| formula | case | theory | remark | result |
|---|---|---|---|---|
| clean Ru(0001) surface | reaction Ru(tmm)(CO)3 → Ru(tmm)(CO)2* + CO* (Ru(tmm)(CO)3 = tricarbonyl(trimethylenemethane)ruthenium) at a full inhibitor layer of butyltrihydroxysilane (bound by Si(nBu)(OH)3 → SiC4H11O3* + ½ H2; 5.1 per nm²), less one molecule per cell,, 1.57 nm² cell | rev-vdW-DF2//r²SCAN+rVV10 | not checked against measurements; the reference layer relaxed to a lower form | energy of the adsorbed products relative to the separated reactants 0.73 eV |
| Si-OH/Ge-H-terminated Si0.5Ge0.5(100), every dimer having OH on its Si and H on its Ge, on alternate sides of the row | MoO2Cl2 adsorbed, 1.22 nm² cell | r²SCAN+rVV10 | not checked against measurements; a lower, reacted state exists; one random arrangement of the alloy | E_ads of the molecule (negative = bound) -0.92 eV |
| W(110) + (2×1)-O(3-fold hollow) at θ = 1/2 | reaction [C2H6N]* + HfCl4 → Cl* + [C2H6N]HfCl3* at a full inhibitor layer of (dimethylamino)trimethylsilane (bound by SiMe3(NMe2) → SiC3H9* + C2H6N*; 1.2 per nm²), 1.70 nm² cell | rev-vdW-DF2//r²SCAN+rVV10 | not checked against measurements; a higher saddle may lie on the way; an unconfirmed saddle; other bonds change too | transition-state energy relative to the separated reactants -0.27 eV; energy barrier with respect to the adsorbed state 1.13 eV |
| methylated amorphous SiO2 as a model for SiOCH, with 2.8 Si–CH3 nm⁻² and 1.4 OH nm⁻² | reaction O-H* + Co(iPr-amd)2 → O-Co(iPr-amd)* + HiPr-amd (Co(iPr-amd)2 = bis(N,N'-diisopropylacetamidinato)cobalt) at a full inhibitor layer of (dimethylamino)trimethylsilane (bound by SiMe3(NMe2) + H* → SiC3H9* + C2H7N; 0.7 per nm²), 1.45 nm² cell, gas at 10 Pa | transition-state theory on rev-vdW-DF2//r²SCAN+rVV10 | not checked against measurements; from a constrained structure, not a true saddle; its electronic state is in doubt; one patch of a glass that a learned potential made; the slab may have a lower form; with estimated vibrations | log10(k_−1/s⁻¹) for the reverse step at 250 °C 8.6 |